Calculated properties

| compound | symmetry | case | functional | result |
|---|---|---|---|---|
| RuCo2NiSi8 | #8 | uniaxially strained by +1% along [001] | r2SCAN | DOS within ~0.4 eV of E_F 0.320 states/eV per atom |
| Si8Ge7C | #216 | (001) plane strained biaxially by -1% | PBEsol | DOS within ~0.4 eV of E_F 0.107 states/eV per atom; total energy per atom referenced to zero strain 1.905 meV/atom; average in-plane stress (σ_xx + σ_yy)/2 (tensile > 0) -1.539 GPa |